## Co2ZnGe(110) surface [P4/mmm, tetragonal], 4.0 Å thick film
HSE06 hybrid DFT results
remark: doubtful
work function φ: 4.4 eV

## ScNbCo2Sb2(110) surface [Pmn21, orthorhombic], 11.3 Å thick film
HSE06 hybrid DFT results
electron affinity: 3.5 eV

## hexagonal lanthanum bromide(0001) surface, 11.1 Å thick film
r2SCAN meta-GGA results
ionization potential: 6.8 eV

## CaAu10Cu2 [P-1, triclinic], neutral Cu antisite on the Au site (10-fold site), 26-atom host supercell, chemical potentials taken from the elemental phases
HSE06 hybrid DFT results
remark: doubtful: it includes the strain energy of another functional's geometry
defect formation enthalpy ΔHf: -0.3 eV